DFT results

## Zr₅FeRu₄ intermetallic (space group #123)
r²SCAN + SOC results
orbital moment per Fe atom (M ∥ c): 0.027 μ_B
orbital moment of Fe for a-axis magnetisation: 0.024 μ_B

## Ti2CoIr2AuAl2 (space group P-4m2), 197Au Mössbauer spectrum
r²SCAN results
quadrupole splitting ΔE_Q of Au: 0.51 mm/s
electric field gradient V_zz at Au: 4.77 ×10²¹ V/m²
asymmetry parameter of the electric field gradient at Au: 0.00

## VFeAu intermetallic (space group #107)
r²SCAN + SOC results
orbital moment per V atom (M ∥ c): -0.017 μ_B
orbital moment per Fe atom (M ∥ c): 0.041 μ_B
orbital moment per Au atom (M ∥ c): -0.010 μ_B
orbital moment of V for a-axis magnetisation: -0.017 μ_B
orbital moment of Fe for a-axis magnetisation: 0.024 μ_B

## SrZnMnF6 (space group P312)
r²SCAN + SOC results
magnetocrystalline anisotropy K: -0.0059 MJ/m³
magnetic anisotropy ΔE: -0.0049 meV per magnetic atom

## MgCu₂ intermetallic (space group #227)
RPBE results
longitudinal sound speed: 4.85 km/s
transverse sound velocity v_t: 2.53 km/s
Debye temperature (Θ_D): 340 K
experimental value: Debye temperature 332 K (C15)

## V₄GaSnN₂ (vanadium gallium tin nitride) (space group #187)
r²SCAN results
Néel point: 411 K

## Zn₄B₆O₁₃ (space group #217), Mn incorporated on the Zn sublattice (Mn_{Zn}), in the growth regime where the defect forms most readily
r²SCAN with HSE06 band edges results
formation energy at the VBM for charge state 0: 0.05 eV

## ZrCoAs (zirconium cobalt arsenide) (space group #62)
r²SCAN + SOC results
orbital magnetic moment of cobalt with spins along the b axis: 0.025 μ_B
orbital moment per Co atom (M ∥ c): 0.032 μ_B

## ScTaPt2 (space group Amm2)
r²SCAN results
electric field gradient V_zz at Ta: -1.96 ×10²¹ V/m²
asymmetry parameter of the electric field gradient at Ta: 0.84

## Cs3LiNp3S8 (space group R-3m)
r²SCAN+rVV10 results
average QTAIM charge of Cs: 0.81 e
average QTAIM charge of Li: 0.91 e
average QTAIM charge of Np: 2.05 e
average QTAIM charge of S: -1.18 e

## ScMn₂Pd₈ intermetallic (space group #12)
r²SCAN + SOC results
magnetocrystalline anisotropy K: 0.082 MJ/m³
magnetic anisotropy ΔE: 0.043 meV per magnetic atom

## CuYBaSeS₂ (space group #63)
r²SCAN + SOC results
intrinsic Seebeck coefficient at 600 K with DOS scattering: -793 μV K⁻¹

## Co₃InSn₂ intermetallic (space group #191)
r²SCAN + SOC results
orbital magnetic moment of indium with spins along the b axis: -0.009 μ_B
orbital moment μ_L of In with magnetisation parallel to [210]: 0.004 μ_B

## YMnCo intermetallic (space group #74)
r²SCAN + SOC results
orbital magnetic moment of manganese with spins along the b axis: 0.003 μ_B
orbital moment per Y atom (M ∥ c): -0.010 μ_B
orbital moment per Mn atom (M ∥ c): 0.005 μ_B

## α-GeTe
vdW-DF-cx results
B_0: 42 GPa
experimental value: bulk modulus 49.9 GPa

## Cr4RhIr3 (space group Pmma)
r²SCAN results
energy above the convex hull: 22 meV atom⁻¹